| Crystal | Symmetry | Method | Result | experiment |
|---|---|---|---|---|
| Ho3Pd4Ge4 | Immm | r2SCAN | density 9.94 g/cm³; energy above competing phases -7 meV/atom; states at Fermi level 0.58 per eV per atom | - |
| BiInS2 | P21/m | r2SCAN+rVV10 | density 6.24 g/cm³; energy above competing phases 26 meV/atom; cohesive energy 3.37 eV/atom; states at Fermi level 0.13 per eV per atom | - |
| Ca3NbO6 | R-3 | r2SCAN | density 3.58 g/cm³; energy above competing phases 99 meV/atom; cohesive energy 5.95 eV/atom; states at Fermi level 0.75 per eV per atom | - |
| Ti3Ta2C4 | P-3m1 | r2SCAN | density 8.98 g/cm³; energy above competing phases 10 meV/atom; cohesive energy 7.62 eV/atom; states at Fermi level 0.20 per eV per atom | - |
| Ti3TaC2 | R-3m | r2SCAN | density 7.22 g/cm³; energy above competing phases 62 meV/atom; cohesive energy 6.90 eV/atom; states at Fermi level 0.73 per eV per atom | - |
| Sc3As2 | Pnma | r2SCAN | density 4.60 g/cm³; energy above competing phases 9 meV/atom; cohesive energy 4.88 eV/atom; states at Fermi level 0.64 per eV per atom | - |
| Ca2BiGaO6 | R3 | r2SCAN | density 6.09 g/cm³; energy above competing phases 36 meV/atom; cohesive energy 4.82 eV/atom | - |
| Zr3As2 | Pnma | r2SCAN | density 6.96 g/cm³; energy above competing phases -20 meV/atom; cohesive energy 5.76 eV/atom; states at Fermi level 0.52 per eV per atom | - |
| half-Heusler TiPtGe | F-43m | r2SCAN | density 9.97 g/cm³; energy above competing phases -235 meV/atom; cohesive energy 5.71 eV/atom | - |
| HfPtGa | P-62c | r2SCAN | density 14.26 g/cm³; energy above competing phases -121 meV/atom; cohesive energy 6.00 eV/atom; states at Fermi level 0.34 per eV per atom | - |
| Mn2ZnGa | I4/mmm | r2SCAN | density 7.17 g/cm³; energy above competing phases 16 meV/atom; cohesive energy 2.86 eV/atom; states at Fermi level 0.50 per eV per atom | - |
| FePd4Pt5 | Cmmm | r2SCAN | density 16.24 g/cm³; energy above competing phases 2 meV/atom; cohesive energy 5.10 eV/atom; states at Fermi level 0.97 per eV per atom | - |
| SiF4 (silicon tetrafluoride) | I-43m | r2SCAN | density 2.23 g/cm³; energy above competing phases -3342 meV/atom; cohesive energy 5.02 eV/atom | density 2.12 g/cm³ (cubic) |
| CaIn2C2 | P-3m1 | r2SCAN | density 5.89 g/cm³; cohesive energy 4.00 eV/atom | - |
| Ti2VO5 | Cmcm | r2SCAN+U | density 4.05 g/cm³; energy above competing phases 31 meV/atom; states at Fermi level 0.13 per eV per atom | - |
| TaFeSi2 | Pbam | r2SCAN | density 9.40 g/cm³; energy above competing phases 28 meV/atom; cohesive energy 5.92 eV/atom; states at Fermi level 0.47 per eV per atom | - |
| BaGe7P12 | R-3 | r2SCAN | density 3.87 g/cm³; energy above competing phases -25 meV/atom; cohesive energy 3.71 eV/atom | - |
| NaBa2IO6 | Fm-3m | r2SCAN | density 5.95 g/cm³; energy above competing phases -80 meV/atom; cohesive energy 4.35 eV/atom | - |
| NaMoO3F | P21/m | r2SCAN | density 3.83 g/cm³; energy above competing phases -5 meV/atom; cohesive energy 5.07 eV/atom | - |
| MgZrO3 (magnesium zirconate) | R3c | r2SCAN | density 4.73 g/cm³; energy above competing phases 48 meV/atom; cohesive energy 6.57 eV/atom | - |
| NaTlO2 | R-3m | r2SCAN | density 8.03 g/cm³; energy above competing phases -152 meV/atom; cohesive energy 3.41 eV/atom | - |
| LaAuSb2 | P4/nmm | rev-vdW-DF2 | density 9.23 g/cm³; energy above competing phases 26 meV/atom; states at Fermi level 0.42 per eV per atom | - |
| pyrochlore Dy2V2O7 | - | r2SCAN | density 7.18 g/cm³; energy above competing phases 55 meV/atom; states at Fermi level 0.08 per eV per atom | - |
| Fe3In3Sn4 | Im-3m | r2SCAN | density 7.84 g/cm³; energy above competing phases 152 meV/atom; cohesive energy 3.27 eV/atom; states at Fermi level 0.39 per eV per atom | - |
| BaP3 | P21/c | r2SCAN | density 3.76 g/cm³; energy above competing phases 10 meV/atom; cohesive energy 3.88 eV/atom | - |
| Y5AsSe4 | Immm | r2SCAN | density 5.77 g/cm³; energy above competing phases 7 meV/atom; cohesive energy 5.36 eV/atom; states at Fermi level 0.45 per eV per atom | - |
| Mn2(PO4)3 | R-3 | r2SCAN+U | density 3.24 g/cm³; energy above competing phases 82 meV/atom; states at Fermi level 0.43 per eV per atom | - |
| ZrFe6Ge6 | P6/mmm | r2SCAN | density 7.92 g/cm³; energy above competing phases -15 meV/atom; cohesive energy 4.59 eV/atom; states at Fermi level 0.19 per eV per atom | - |
| Ba2Ag2HfSe5 | C2/m | r2SCAN+rVV10 | density 6.70 g/cm³; energy above competing phases 31 meV/atom; cohesive energy 4.56 eV/atom | - |
| ordered Hf0.25Ti0.75C | Pm-3m | r2SCAN | density 7.12 g/cm³; energy above competing phases 54 meV/atom; cohesive energy 7.31 eV/atom; states at Fermi level 0.11 per eV per atom | - |
| chalcopyrite copper aluminum diselenide | I-42d | r2SCAN+rVV10 | density 4.83 g/cm³; energy above competing phases -35 meV/atom; cohesive energy 4.06 eV/atom | density 4.7 g/cm³ (chalcopyrite) |
| Zn2(BO3)(OH) | P21 | r2SCAN+rVV10 | density 3.86 g/cm³; energy above competing phases 26 meV/atom; cohesive energy 4.78 eV/atom | - |